Q: What does a mean-field microkinetic model on rev-vdW-DF2 (worse than guessing on published processes) give for thermal ALD of Mo on Mo(110) from Mo(CH2CHCHCH2)3, then HCOOH (doses: 10 Pa for 2 s then 100 Pa for 10 s, with 5 s purges) (remark: this model missed its lab check; the precursor already loosens a ligand as it lands; the model has no sink for the precursor's carbon, so any that stays limits growth; saturation is unsure, as dense layers rebuild the surface; no growth of Mo, with solid MoO2 favoured; that may be false, as this functional puts deposition too far uphill; not yet steady)?
A: The net Mo GPC at 100 °C is 0.00 atoms/nm².

Task: estimate the rev-vdW-DF2 on r2SCAN+rVV10 geometries result for the reaction Si-O + H2O → Si-OH + H-O of one molecule with one Si-O bond in fluorosilicate glass (SiOF) with 7% F (modelled as Si36F8O68) (at one 1.62 Å bond picked as typical, with the attacked Si bonded to 4 O, and the leaving O to 2 Si at an angle of 150° to the bond) (remark: the same calculation in r2SCAN+rVV10 missed its lab check on reaction energies; the glass is a bond-switching model).
Answer: reaction energy ΔE referenced to the isolated molecule and the bare glass, negative if favorable 0.31 eV

Task: estimate the DFT-r2SCAN result for a free-standing 1.27 nm diameter [111] nanowire of NiAl (Pm-3m) (54 atoms per repeat, as Al27Ni27) (remark: not checked against measurements).
Answer: per-atom excess energy E_exc vs. bulk (0 K) 0.470 eV/atom and effective surface energy γ_eff at 0 K (excess energy per nominal area) 2.05 J/m^2

Q: What does PBEsol ΔSCF on r2SCAN+rVV10 geometries give for an I atom (in H2ISi; bonded to Si, and to 3 Cu of the surface) of reacted SiH2I2 (split into H2ISi (on Cu) and I (on Cu)) on clean Cu(111) (1.14 nm⁻² coverage) (remark: not checked against measurements; other products may be lower)?
A: The I 3d5/2 CLS vs. Si-bonded I in gas-phase SiH2I2 (WF of the adsorbate-free surface added) is -1.89 eV.

Task: estimate the HISS result for the N dopant at the O site of amorphous In-Ga-O with cation ratio In:Ga = 1:1 (O site originally coordinated by two Ga (1.88, 1.93 Å) and one In (2.17 Å), Fermi level at the CBM, referenced to ½N2 and ½O2) (remark: a learned potential made the glass; not checked against measurements, and a related check on crystals missed; one site in one model).
Answer: energy of formation for charge state +1 5.90 eV and energy of formation for charge state -1 3.97 eV

Q: What does r2SCAN+rVV10 give for the reaction [CH3O]* + HfCl4 → Cl* + [CH3O]HfCl3 at a full inhibitor layer of trimethoxy(propyl)silane (bound by Si(nPr)(OMe)3 → SiC5H13O2* + CH3O*; 1.7 per nm²) on bare TiN(100) (1.78 nm² cell) (remark: not checked against measurements; from a constrained structure, not a true saddle; the top may be a constrained point on the way into the layer)?
A: The ΔE‡ relative to the separated reactants is -0.45 eV.

Q: What does r2SCAN+rVV10 give for the etch step (*Ge)2(*GeH)GeH + HCl(g) → (*Ge)2GeHCl + *GeH2 (HCl breaking the Ge-Ge dimer bond) on Ge(100)-(2×1), with one H on each dimer atom (1.28 nm² cell) (remark: its k-points omit Γ, so the gap may be too wide)?
A: The computed E_gap (thin slab, incl. surface states, before reaction) is 1.38 eV, the computed thin-slab bandgap (transition state, surface states included) is 1.30 eV and the computed electronic gap of the thin slab model with surface-bound products, counting surface states is 1.49 eV.

Q: What does DFT-PBEsol give for a Cr substitutional (CrRh) in rhodium (Fm-3m) (remark: it's magnetic in only some functionals)?
A: The Cr defect site moment along the supercell's total magnetic moment is 0.00 Bohr magnetons.

Q: What does LAK on r2SCAN geometries give for a Zn atom (bonded to 4 O; to 3 O without the defect; 2.45 Å from the defect) at interstitial H (charge -1; as a hydroxyl; nearest metals Zn at 2.5 Å, In at 2.5 Å, In at 2.6 Å, Zn at 2.6 Å and In at 3.6 Å) in low-density a-InGaZnO4 (ρ = 5.24 g/cm³) (remark: such values missed their lab check; a learned potential made the glass; metals trap two of the electrons, and in HSE06 such forms are almost never as stable as charge +1; includes a lasting rearrangement of the glass)?
A: The ⁶⁷Zn quadrupolar coupling constant C_Q is -12.6 MHz.

Task: estimate the detailed balance with unit sticking on optB88-vdW//rev-vdW-DF2 result for CH3OH* on NiSi(010) (Ni/Si termination, cell with b < a < c) (remark: the same calculation in rev-vdW-DF2 missed its lab check on binding energies).
Answer: log10 of the rate constant for desorption in s⁻¹ at 200 °C 7.6, log10 of the rate constant for desorption in s⁻¹ at 300 °C 9.1 and log10 of the rate constant for desorption in s⁻¹ at 400 °C 10.1

Task: estimate the DFT-r2SCAN result for a single Mg impurity atom in a bond-switched amorphous SiO2 network at ordinary density (charge state +2, averaged over the lowest-energy site in each cell) (remark: the glass is a bond-switching model).
Answer: q_Bader(Mg) 1.79 e and total magnetic moment 0 Bohr magnetons

Task: estimate the r2SCAN+rVV10 result for the band of the O-H stretch of OH bonded to Si (3 modes per cell) on α-cristobalite SiO2(101) with 2.4 OSiMe3 and 2.4 OH per nm² (1.6 nm² cell) (remark: such values missed their lab check in r2SCAN+rVV10; one of several forms of this termination).
Answer: intensity-weighted harmonic frequency ΣI_iω_i/ΣI_i 3790 cm⁻¹, ν_anh (Morse estimate) 3603 cm⁻¹ and harmonic wavenumber after deuteration (H → D) 2761 cm⁻¹

Q: What does r2SCAN+rVV10 give for a substitutional Sn impurity at the Zn site (SnZn) in zinc telluride (F-43m)?
A: The net atomic charge of Sn from Bader analysis, defect charge state +2 is 0.83 e, the net atomic charge of Sn from Bader analysis, defect charge state +1 is 0.73 e, the net atomic charge of Sn from Bader analysis, defect charge state 0 is 0.68 e and the net atomic charge of Sn from Bader analysis, defect charge state -2 is 0.35 e.

Task: estimate the r2SCAN+rVV10 result for AsH3 adsorbed on Si(100)-(2×1), with one NH2 and one H on each dimer, and every NH2 on the same side of the row (coverage 0.85 per nm², intact) (remark: not checked against measurements).
Answer: electronic adsorption energy ΔE_ads, exothermic negative -0.20 eV

Q: What does LAK on r2SCAN geometries give for an H atom (neighbours In at 1.77 Å (which has 5 O); nearest O at 2.45 and 2.72 Å) at interstitial H (charge -1; as H on metal; nearest metals In at 1.8 Å, Ga at 2.4 Å, Zn at 2.6 Å, Zn at 2.7 Å and Ga at 3.3 Å) in amorphous multicomponent oxide with In, Ga and Zn cations in a mole ratio of 1:1:4 (remark: such values missed their lab check, which had only other elements; a learned potential made the glass; usually not the lowest form at this charge)?
A: The nuclear quadrupole coupling constant C_Q of ²H is 0.052 MHz and the electric-field-gradient (EFG) asymmetry η is 0.11.

Task: estimate the r2SCAN+rVV10 result for polar orthorhombic (Pca21) ZrO2 with Ga on 6.25% of the cation sites, Sc on 6.25% of the cation sites and compensating vacancies on 3.12% of the O sites (stress-free, one quasi-random Zr28Ga2Sc2O62 cell) (remark: the polar phase is strongly distorted).
Answer: volumetric mass density 5.797 g cm⁻³ and effective polar phonon frequency 263 cm⁻¹